Simulation summary

Task: estimate the DFT-LDA result for Hg4ZnTe5 (space group No. 44).
Answer: cell length a 4.482 Å, b-axis length 22.40 Å, unit cell dimension c 6.328 Å, density 7.873 g/cm3, avg. NN distance r_NN 2.705 Å and shortest interatomic distance d_min 2.592 Å